DFT results

Q: What does transition-state theory on RPBE//r²SCAN+rVV10 give for the etch step (*O)Si(OH)3 + H2O(g) + NH3(g) → *OH + NH3(g) + Si(OH)4(g) (H2O breaking the last Si-O back bond, with NH3 as the proton's relay; once the site has reacted with 2 H2O) on α-cristobalite SiO2(101) surface with 4.9 single silanols/nm² (1.63 nm² surface cell) (remark: r2SCAN+rVV10 missed its lab check on barriers; the products lie above the transition state)?
A: The log base 10 of the per-second reaction rate constant of the adsorbed species at 25 °C is -11.5, the log base 10 of the per-second reaction rate constant of the adsorbed species at 250 °C is -1.5 and the log base 10 of the per-second reaction rate constant of the adsorbed species at 600 °C is 3.8.

Q: What does transition-state theory on HSE06-D3(BJ)//r²SCAN+rVV10 give for the reaction H* + H* → H2(g) (recombinative desorption) at two neighbouring rebonded atoms at a step's foot (Si-H and Si-H) on stepped Si(001)-(2×1) with rebonded SB steps, Cl-terminated except at the reaction site (4.73 nm² surface cell) (remark: r2SCAN+rVV10 missed its lab check on barriers)?
A: The log k (base 10, s⁻¹), 400 °C is -2.9, the log k (base 10, s⁻¹), 600 °C is 1.1, the log k (base 10, s⁻¹), 800 °C is 3.5 and the log k (base 10, s⁻¹), 1000 °C is 5.3.

Task: estimate the transition-state theory on RPBE//r²SCAN+rVV10 result for the reaction SiH2* → SiH* + H* (decomposition of an adsorbed fragment; the group's H moves to a surface Si atom that is two bonds from its site) bridging the two atoms of one dimer (Si and Ge) on otherwise unpassivated Si(001)-(2×1) (2.36 nm² surface cell) (remark: r2SCAN+rVV10 missed its lab check on barriers; the path was followed in a higher electronic state).
Answer: log k (base 10, s⁻¹), 400 °C 6.4, log k (base 10, s⁻¹), 600 °C 8.0, log k (base 10, s⁻¹), 800 °C 9.0 and log k (base 10, s⁻¹), 1000 °C 9.6